Simulation summary

- half-Heusler ErNiSb in F-43m: GGA-PBE formation energy -0.90 eV/atom
- NpMgGe in P4/nmm: GGA-PBE formation energy -0.11 eV/atom